First-principles data

PET-OMat-S (machine-learned potential) run on Zn2Pb2As3P [C2, #5] (remark: without LO-TO splitting) finished: top zone-centre optical mode = 304 cm^-1